Computed values

Formula  Symmetry  Case  Functional  Remark  Cell volume per atom [Å^3/atom]
monoclinic Mo₃S₂Se₆W  #8  -3% biaxial strain in the (100) plane  GFN1-xTB (tight binding)  doubtful: it relaxed to a cell whose proportions differ from the given one's by over 8%  18.2